Computed values

When MgHgZnSSe2 (Cc, monoclinic) is calculated with DFT (LDA) (remark: doubtful: it includes the strain energy of another functional's geometry), the mixing energy relative to Mg2ZnSSe2 and Hg2ZnSSe2 in the Imm2 structure is 0.435 meV/atom.